First-principles data

When Dy (P63/mmc) is measured, the ordered moment is 9.5 μB (for Dy, same in ferromagnetic and helical states, neutron diffraction). At the vdW-DF3-opt2 level, hcp dysprosium in P63/mmc (remark: 4f moments left out) shows a spin moment of Dy of 0.00 μB.